r²SCAN gives tantalum digermanide [I4/mmm] a Fermi-level density of states of 0.25 per eV per atom.